Calculated properties

* tetragonal Al$_{5}$CuPtCo (P4mm), (110) slab, 10.0 Å slab: DFT (PBEsol) WF 4.70 eV
* tetragonal GaAuSr$_{4}$ (P4/mmm), (110) slab, 10.9 Å slab: vdW-DF-C09 WF 1.62 eV
* tetragonal Y$_{3}$Ge$_{2}$ (P4/mbm), (101) slab, 7.3 Å slab: HSE06 hybrid DFT WF 3.14 eV
* Ti2Cr2C3N (R-3m), (11-20) surface, 4.4 Å film: r2SCAN meta-GGA WF 4.18 eV
* monoclinic Pt$_{3}$V (P2$_{1}$/m), (100) slab, 9.4 Å slab: HSE06 hybrid DFT WF 5.40 eV
* monoclinic Zn$_{8}$PdCa$_{3}$ (C2/m), (100) slab, 13.1 Å slab: r2SCAN+D3(BJ)-ATM WF 3.28 eV
* NbSe5, sheet: DFT (PBEsol) (remark: doubtful) WF 4.31 eV
* orthorhombic SnAu$_{3}$Mg$_{2}$Sr$_{3}$ (Amm2), (010) slab, 13.5 Å slab: r2SCAN meta-GGA WF 2.79 eV